Simulation summary

[DFT-LDA] thortveitite-type Mn2P2O7 (space group C2/m), -0.5% biaxial strain in the (100) plane: largest spin moment on one atom = 4.364 μB, energy relative to the unstrained cell = 0.437 meV/atom, mean in-plane stress, positive in tension = -1.050 GPa
[GGA-PBE] TiMn5Sn2 (space group #38), biaxial ε∥ = +3%, (100) plane (remark: doubtful): lattice constant a = 4.308 Å, lattice constant b = 5.897 Å, lattice constant c = 9.600 Å, density = 7.626 g/cm³, mean distance to the nearest neighbour = 2.568 Å, shortest distance from Ti to its first shell of neighbours = 2.503 Å
[r²SCAN+rVV10] Ru (space group Fm-3m): elastic constant C44 = 261.8 GPa, Poisson's ratio (Hill average) = 0.259, longitudinal speed of sound in a polycrystal = 6.971 km/s, transverse speed of sound in a polycrystal = 3.977 km/s, elastic Debye temperature = 552.2 K [experiment: Ru (P63/mmc): transverse speed of sound 3668 m/s (polycrystal, 293 K); Ru (hcp, P63/mmc): Poisson's ratio 0.25 (298 K, annealed), longitudinal speed of sound 6534 m/s; Ru (hexagonal, P63/mmc): Debye temperature 600 K (approximate)]
[GGA-PBEsol] ZrSi7C8 (space group P3m1): lowest optical phonon at the zone centre (negative if imaginary) = -40.81 cm⁻¹
[rSCAN] TaWS2Se2 (space group #156), biaxial ε∥ = -3%, (0001) plane: computed band gap = 0.00 eV
[SevenNet-0 (machine-learned potential)] Sb2Se2Te (space group #166) (remark: doubtful: it includes the strain energy of another functional's geometry): formation energy = -0.20 eV/atom
[GGA-PBE] Pb2TlTaO6 (space group Fm-3m): formation energy = -1.50 eV/atom
[PBE0] PbCd5S2Se4 (space group #8), +1.5% strain applied along the [010] axis: computed band gap = 2.13 eV